Simulation summary

| Formula | Symmetry | Functional | Mean interatomic distance between aluminum and its 6 nearest neighbouring atoms [Å] | Mean interatomic distance between gallium and its 6 nearest neighbouring atoms [Å] |
|---|---|---|---|---|
| Al3 Ga1 S2 Se3 | Cm, No. 8 | r2SCAN | 2.582 | 2.701 |